Calculated properties

With GGA-PBEsol, we obtain for TaMo in Pm-3m, No. 221 (+1.8% [001]/[110] shear strain) a wavenumber of the lowest-lying optical phonon at the Brillouin zone centre (negative if imaginary) of 227.2 cm⁻¹. Calculations on Cd2YNbO6 in Fm-3m with r²SCAN yield a mean atomic volume of 14 Å³/atom. Calculations on ZrS2 in P4_2/nmc, No. 137 with SevenNet-l3i5 (machine-learned potential) yield a wavenumber of the lowest-lying optical phonon at the Brillouin zone centre (negative if imaginary) of 55.22 cm⁻¹. Calculations on Fe6CoPt in P4/mmm, No. 123 with EAM (force field) yield a Hill shear modulus of 85.37 GPa, an isotropic Young's modulus in the Voigt–Reuss–Hill (VRH) scheme of 225.5 GPa, an elastic stiffness constant C11 of 363.4 GPa, an elastic stiffness constant C12 of 96.62 GPa, an elastic stiffness constant C13 of 178.1 GPa and an elastic stiffness constant C33 of 257.1 GPa. With rev-vdW-DF2, we obtain for η2-AlCu in C2/m, No. 12 (+2.4% (001) biaxial strain, out-of-plane dimension fixed) a calculated energy band gap of 0.0 eV. Measurements on unstrained AlCu (C2/m) find a band gap of 0 eV (metallic, no gap). With GFN1-xTB (tight binding), we obtain for Ti4NbN5 in C2/m, No. 12 (ε_[100] = -2%, uniaxial) a mean atomic volume of 8 Å³/atom. Calculations on La3GdPt4Bi4 in P-43m, No. 215 (uniaxially strained by +1.5% along [001], zero transverse strain) with GGA-PBE yield a ⟨dNN⟩ of 2.993 angstrom, a distance from gadolinium to the closest atom in its first coordination shell of 2.948 angstrom and a maximum distance from Gd to its first-shell neighbors of 2.948 angstrom. Calculations on Ge3C in Cm, No. 8 with PET-MAD-S 1.6 (machine-learned potential) yield a formation energy from the elements of 0.5 eV/atom.